formula, system, functional, remark, ¹⁷O quadrupolar coupling constant C_Q [MHz]
amorphous gallium-zinc oxide (1:5 Ga:Zn), "O atom (bonded to 1 Ga and 3 Zn; 3.49 Å from the defect) at interstitial H (charge -1; as H on metal; nearest metals Zn at 1.7 Å, Zn at 2.0 Å, Zn at 2.4 Å, Zn at 2.5 Å and Zn at 2.9 Å)", LAK on r2SCAN geometries, such values missed their lab check; a learned potential made the glass; usually not the lowest form at this charge, -3.01